Computed values

At the r²SCAN-D4//ωB97X-D3(BJ) level, the gas-phase dissociative ionization e⁻ + HiPr-fmd → CH3CHNCHNHCH(CH3)2⁺ + CH3 + 2 e⁻ (parent molecule: N,N'-diisopropylformamidine) shows a thermochemical threshold energy at 0 K of 8.47 eV. At the CCSD(T)//ωB97X-D3(BJ) level, the gas-phase ion-pair formation e⁻ + BH2(NEt2) → BH(NEt2)⁺ + H⁻ + e⁻ (remark: not checked against measurements) shows a thermochemical threshold energy at 0 K of 9.87 eV. At the transition-state theory on optB88-vdW//r²SCAN+rVV10 level, the reaction MoCl5 → MoCl4* + Cl* at a full inhibitor layer of acetic acid (bound by AcOH → C2H3O2* + ½ H2; 5.6 per nm²) on bare TiN(100) (1.78 nm² cell, gas at 10 Pa) (remark: not checked against measurements; a product has no bond to the surface, and might desorb; each molecule is taken to wait as the bound ion; from a constrained structure, not a true saddle; its electronic state is in doubt; the adsorbed precursor is ionized, so this holds only at about one per cell; the product can fall back, so it assumes a further step that takes 1 s; with estimated vibrations) shows a log10 of the net rate per site in s⁻¹, ignoring competing reactions (250 °C) of -20.1, a log10 of the net rate per site in s⁻¹, ignoring competing reactions (400 °C) of -17.0 and a log10 of the net rate per site in s⁻¹, ignoring competing reactions (550 °C) of -16.6. At the r²SCAN on HSE06 geometries level, the oxygen-oxygen pair (O_i–O_i) in HfZrO4 [Pc] (polar orthorhombic phase, Hf and Zr in alternate (001) planes, charge +1, spin 1/2, about C1 symmetry, nucleus: O with 1 O at 1.32 Å, 1 Zr at 2.18 Å and 1 Hf at 2.19 Å, part of the defect and with the most spin) (remark: this charge is never the stable one; in a test radical the isotropic part was over 25% off the all-electron value) shows an isotropic ¹⁷O hyperfine coupling a of -64.2 MHz and an axial ¹⁷O hyperfine coupling b (A∥ = a + 2b) of -83.2 MHz. According to r²SCAN+rVV10, the clean p(2×2)-reconstructed Si(100) surface with asymmetric (buckled) dimers after uptake of 1.7 HF/nm² (1.18 nm² surface cell) (remark: this method missed its lab check on level shifts) has a shift of the vacuum level from the unmodified surface (against the potential deep in the slab) of 0.19 eV. At the r2SCAN level, a Si₂Ge≡Si• defect at a HfO2/SiO2 dielectric on Si0.75Ge0.25(001) pseudomorphic to Si (0.4 Å into the Si0.75Ge0.25 from interface 1, the upper (001) face of Si0.75Ge0.25 against SiO2, total charge 0, reaction: Si-H → bare Si + H in a nearby bond) (remark: one path at one site in one model; the products have a lower arrangement; only H's modes are counted; the same calculation in HSE06 missed its lab check) shows a zero-point correction to the forward barrier (with hydrogen) of -0.059 eV, a zero-point correction to the forward barrier (with deuterium) of -0.042 eV, a zero-point correction to the reverse barrier (with hydrogen) of -0.073 eV, a zero-point correction to the reverse barrier (with deuterium) of -0.051 eV, a zero-point correction to the reaction energy (with hydrogen) of 0.013 eV and a zero-point correction to the reaction energy (with deuterium) of 0.009 eV. At the transition-state theory with Eckart tunneling on PW6B95-D3(BJ)//ωB97X-D3(BJ) level, the gas-phase protolysis SiF4 + HCOOH → SiF3OCHO + HF (remark: the same calculation in ωB97M-V missed its lab check on rates) shows a log10 of the rate constant in cm³ molecule⁻¹ s⁻¹ (100 °C, high-pressure limit) of -21.3, a log10 of the rate constant in cm³ molecule⁻¹ s⁻¹ (200 °C, high-pressure limit) of -19.8, a log10 of the rate constant in cm³ molecule⁻¹ s⁻¹ (300 °C, high-pressure limit) of -18.8 and a log10 of the rate constant in cm³ molecule⁻¹ s⁻¹ (400 °C, high-pressure limit) of -18.1. According to RPBE//rev-vdW-DF2, the dissociation of SiH2N(C(CH3)(NCH(CH3)2))(CH(CH3)2)* into SiHN(C(CH3)(NCH(CH3)2))(CH(CH3)2)* and H* on the Si-terminated NiSi2(111) surface has an activation barrier from the adsorbed reactant of 0.57 eV. At the r²SCAN on r²SCAN+rVV10 geometries level, a surface W atom (bonded to H and 10 W, and to 2 C of the adsorbate; 0.1 Å above the adsorbate-free surface's top heavy atom) beside reacted acetic acid (split into C2H4O (on W) and O (on W)) on bare W(110) surface (adsorbed at an areal density of 0.88/nm²) (remark: other products may be lower) shows a Bader charge of W (ground state) of 0.24 e and a Bader charge of W (with the core hole, counting its charge) of -0.33 e. At the rev-vdW-DF2 level, the (011) ZrSi2 surface [Cmcm] (outer planes as cut: Si2/Zr/Si/Si at depths of 0.0/0.5/0.7/1.1 Å, axes: 3.7 × 14.8 × 3.7 Å) (remark: not checked against measurements; the surface reconstructs far from this termination) shows a work function of 4.59 eV. Experimentally, ZrSi2 (Cmcm) has a work function of 3.9 eV. At the r2SCAN level, an In atom (bonded to 5 O; 3.34 Å from the defect) at interstitial H (charge -1; as H on metal; nearest metals Ga at 1.6 Å, Ga at 2.0 Å, Zn at 2.6 Å, Zn at 3.1 Å and In at 3.3 Å) in a-InGaZnO (In:Ga:Zn = 2:1:3) (remark: not checked against measurements; a learned potential made the glass; usually not the lowest form at this charge; without the cell's charged background, about 0.2 eV higher per unit of positive charge; with the core hole its sign may differ) shows an initial-state In 1s binding-energy shift (relative to its element's mean in the defect-free film) of -0.12 eV and an initial-state In 1s binding-energy shift (relative to the same atom without the defect) of 0.11 eV. According to PW6B95-D3(BJ)//ωB97X-D3(BJ), the silyl-transfer reaction Sn(CH3)4 + SiH4 → Sn(SiH3)(CH3)3 + CH4 in the gas phase (remark: not checked against measurements) has an activation enthalpy at 298 K (from separated reactants, singlet path) of 261.7 kJ/mol.